Simulation summary

With optB86b-vdW, we obtain for Si at the Al position (site 1 of 3) in InAl3N4 in No. 156 (on 1 of 12 sublattice sites) (remark: doubtful) a total magnetization of the cell of 0.117 Bohr magnetons and a largest on-site spin moment of 0.013 Bohr magnetons. Calculations on a 2D form of Pt3SSe2Te3 in No. 156 (number of layers: 2) with PBE+D3(BJ) yield a mean nearest-neighbour distance of 2.587 angstrom, a thickness d from the bottommost to the topmost atom of 27.35 angstrom and a mean interlayer spacing ⟨d⟩ of 14.69 angstrom. Calculations on Na4Ta3NbO12 in No. 229 with LDA (remark: doubtful) yield a CBM effective mass of 0.38 m_e. Calculations on PtPdSi2 (010) in No. 31 (slab thickness = 16.7 Å) with RPBE (remark: doubtful: it includes the strain energy of another functional's geometry) yield a surface energy σ of 1.29 J/m2. With PBE, we obtain for wurtzite magnesium telluride (10-10) (slab thickness = 7.9 Å) an E_vac − E_CBM of 3.29 eV. Calculations on SnGeSeTe in No. 160 with PBE yield a calculated direct gap E_g,dir of 0.423 eV. With LDA, we obtain for a (001)-oriented film of gadolinium antimonide (GdSb) (~9 Å thick, outermost Gd replaced by Lu) a vacuum work function of 4.34 eV. Calculations on the (0001) surface of 4H-Ge in P63/mmc (19.7 Å film, hydrogen-capped) with PBEsol yield a valence band maximum below the vacuum level of 4.23 eV.